Simulation summary

r2SCAN+rVV10//rev-vdW-DF2 gives the reaction Al(CH3CH(CH2)CH3)3Br* + TiBr3* → Al(CH3CH(CH2)CH3)2Br* + Ti(CH3CH(CH2)CH3)Br3* on Al-terminated γ-TiAl(110) (remark: the same calculation in rev-vdW-DF2 missed its lab check; the energy of spin polarization is rev-vdW-DF2's; the slab's lower magnetic state isn't used) an activation barrier from the separately adsorbed reactants of 0.77 eV.

DD-r2SCAN predicts that a defect pair of silicon-site boron and silicon-site boron in 3C-SiC (in its lowest form at each charge) (remark: the pair may not be bound; not checked against measurements) has a transition level above valence band (-1/-2) of 1.40 eV, a pressure coefficient of the transition level's height above the valence band (-1/-2) of -10 meV/GPa and a pressure coefficient of the transition level's depth below the conduction band (-1/-2) of 8 meV/GPa.